As₂CaCePd₂ in Pmma was studied in OFR2, where its density of states within about 0.4 eV of the Fermi level equals 0.707 states/eV per atom, its spin polarisation near the Fermi level equals 49.83 % and its largest spin moment on one atom equals 0.604 μB.

Within HSEsol, As₄Pt₄Y₃ in Immm (in the unit cell of Y₃Ni₄As₄) is found to have a density of states within about 0.4 eV of the Fermi level of 0.283 states/eV per atom.